Simulation summary

When CrVTe2I (Pnma) is calculated with r2SCAN+rVV10, the energy above competing phases is 34 meV/atom.